Ag1 Cu1 Hg1 Se4 Si1 (#82); r²SCAN; distance to the next valence band 0.00 eV
N7 Pa3 U1 (#63); r²SCAN + spin-orbit coupling; valence spin splitting 0.00 meV; valence spin splitting coefficient α 0.00 eV Å; conduction spin splitting 0.00 meV; conduction spin splitting coefficient α 0.00 eV Å
In3 O7 V1 (#63); HSE06; theoretical least direct gap 2.80 eV; theoretical band gap with spin-orbit coupling 2.65 eV
Cs1 Cu1 F6 Ru1 (#15); r²SCAN; electron density of states mass 19 m_e; effective density of conduction states at 300 K 2.1e+21 per cm³; distance to the next conduction band of its spin 0.40 eV; hole mass 6.0 m_e; hole density of states mass 8.0 m_e; effective density of valence states at 300 K 5.7e+20 per cm³
Ni4 Pd1 V5 (#123); r²SCAN; field gradient Vzz (Pd) 2.75 ×10²¹ V/m²; field gradient's asymmetry (Pd) 0.00; quadrupole coupling size (Pd) 43.9 MHz; highest NQR line (Pd) 13.2 MHz
IOF3 (P212121); r²SCAN+rVV10; formation energy -1.3 eV per atom
C5H7N3OS2 (#2); r²SCAN+rVV10; field gradient Vzz (O) -14.3 ×10²¹ V/m²; field gradient's asymmetry (O) 0.15; quadrupole coupling size (O) 8.85 MHz; highest NQR line (O) 2.64 MHz
Y2MgCo (P4/mmm); r²SCAN; plasma frequency 3.34 eV; rms Fermi velocity 5.41 ×10⁵ m/s; resistivity times mean free path 25.8 ×10⁻¹⁶ Ω m²; lowest plasma frequency 2.64 eV; highest plasma frequency 3.64 eV; resistivity times mean free path along best axis 21.5 ×10⁻¹⁶ Ω m²
Ag3 Br12 Cs4 Np1 (#229); r²SCAN+U; sizes of spin moments (with spin-orbit coupling, Np) 2.85 μB; net spin moment (with spin-orbit coupling) 2.88 μB per formula unit
Cu4 K1 Sb2 (#166); r²SCAN; volume 21 Å³ per atom
K1 S3 Sb1 (#4); r²SCAN+rVV10; formation energy -0.6 eV per atom
C6H6N4O8 (#2); r²SCAN+rVV10; elastic constant (C11) 36.3 GPa; elastic constant (C12) 14.6 GPa; elastic constant (C13) 5.3 GPa; elastic constant (C22) 34.1 GPa; elastic constant (C23) 15.3 GPa; elastic constant (C33) 28.9 GPa
Cu1 H4 K1 Sr1 (#11); r²SCAN; formation energy -0.4 eV per atom
Ga1 Zn2 Zr2 (#12); r²SCAN; states at the Fermi level 0.42 per eV per atom
Br6 Cs2 Sn1 Sr1 (#123); r²SCAN+rVV10; nearest neighbours (Sn–Br) 2.89 Å; nearest neighbours (Sr–Br) 2.92 Å; nearest neighbours (Cs–Br) 4.09 Å
La3CoSiS7 (P63); r²SCAN; elastic constant (C11) 109 GPa; elastic constant (C12) 43.4 GPa; elastic constant (C13) 49.3 GPa; elastic constant (C33) 103 GPa; elastic constant (C44) 37.2 GPa
B5 In1 Ir6 (#12); r²SCAN; plasma frequency 3.16 eV; rms Fermi velocity 3.72 ×10⁵ m/s; resistivity times mean free path 20.0 ×10⁻¹⁶ Ω m²; lowest plasma frequency 3.04 eV; highest plasma frequency 3.24 eV; resistivity times mean free path along best axis 18.8 ×10⁻¹⁶ Ω m²
C10H8O8Zn (#15); r²SCAN+rVV10; hole mass (along b) 0.93 m_e; hole mass (along c) 3.8 m_e; hole mass (normal to the bc plane) 14 m_e
Ga1 Hf1 Ru1 (#189); r²SCAN; formation energy -0.7 eV per atom
Ti5Nb2Pd (I4/mmm); r²SCAN; theoretical band gap 0.0 eV
HfCuSi (I4/mmm); r²SCAN; resistivity times mean free path along worst axis 18.6 ×10⁻¹⁶ Ω m²
Ba4 Hg3 In1 (#139); r²SCAN; mean interband ε2 from 800 to 2500 nm 28
Pd5CuAs (P4/mmm); r²SCAN; field gradient Vzz (Cu) 0.58 ×10²¹ V/m²; field gradient's asymmetry (Cu) 0.00; quadrupole coupling size (Cu) 3.08 MHz; highest NQR line (Cu) 1.54 MHz; field gradient Vzz (As) 0.69 ×10²¹ V/m²; field gradient's asymmetry (As) 0.00
Fe6 Mg1 Sn6 (#191); r²SCAN; colour CIELAB (L*) 77; colour CIELAB (a*) -1; colour CIELAB (b*) 0.00; colour CIELAB (C*) 1